Calculated properties

Within GGA-PBEsol, GaScO₃ (space group R3c, No. 161) is found to have a density of 5.088 g/cm³, a mean distance to the nearest neighbour of 1.960 Å, a lattice constant a of 5.172 Å, a lattice constant c of 13.75 Å and a mean distance from the Sc site to its 6 nearest neighbours of 2.114 Å. GaAlN₂ (space group R3m, No. 160) was studied in GGA-PBEsol, where its density equals 4.741 g/cm³, its mean distance to the nearest neighbour equals 1.905 Å, its lattice constant a equals 3.138 Å, its lattice constant c equals 15.37 Å and its mean distance from the N site to its 4 nearest neighbours equals 1.922 Å.